{"compound": "potassium cerium yttrium selenide (K3CeY2Se6)", "space_group": "#12", "method": "r2SCAN+rVV10", "E_f [eV/atom]": -2.04}
{"compound": "MoSbOF9", "space_group": "P21/c", "method": "r2SCAN+rVV10", "E_f [eV/atom]": -2.54}
{"compound": "Ba(VO)2(PO4)2", "space_group": "#14", "method": "r2SCAN+U", "E_f [eV/atom]": -2.74}
{"compound": "Ba-Au-In-Ga compound Ba2Au4In3Ga", "space_group": "#115", "method": "r2SCAN", "E_f [eV/atom]": -0.62}
{"compound": "La3O3(PO4)", "space_group": "#12", "method": "r2SCAN", "E_f [eV/atom]": -3.50}
{"compound": "Bi4Mn6O19", "space_group": "I23", "method": "r2SCAN+U", "E_f [eV/atom]": -1.59}
{"compound": "cesium radium cobalt fluoride (CsRa2Co2F9)", "space_group": "#160", "method": "r2SCAN+U", "E_f [eV/atom]": -3.22}
{"compound": "lithium manganese iron oxide (LiMnFeO4)", "space_group": "#74", "method": "r2SCAN+U", "E_f [eV/atom]": -1.94}
{"compound": "C14H28MnN6O4S2", "space_group": "#2", "method": "r2SCAN+rVV10", "E_f [eV/atom]": -0.30}
{"compound": "scandium hafnium telluride (ScHf3Te8)", "space_group": "#166", "method": "r2SCAN+rVV10", "E_f [eV/atom]": -1.01}
{"compound": "Mg-Ag-Au compound MgAg3Au", "space_group": "#63", "method": "r2SCAN", "E_f [eV/atom]": -0.21}
{"compound": "ZrTiAsP", "space_group": "#187", "method": "r2SCAN", "E_f [eV/atom]": -1.35}